First-principles data

orthorhombic Cr5MnCo6 (No. 65)
functional: DFT (r2SCAN)
3d orbital population per Cr atom (occupied states): 5.2
Cr 3d-band center vs. E_F (occupied states): -2.06 eV
3d orbital population per Mn atom (occupied states): 5.7
Mn 3d-band center vs. E_F (occupied states): -2.43 eV
3d orbital population per Co atom (occupied states): 7.8
Co 3d-band center vs. E_F (occupied states): -2.31 eV

tetragonal Sr2Ag2TeSF2 (No. 99)
functional: hybrid DFT (HSE06)
computed E_g (direct): 1.90 eV
computed SOC-corrected band gap: 1.70 eV
computed lowest direct energy gap with spin–orbit effects: 1.70 eV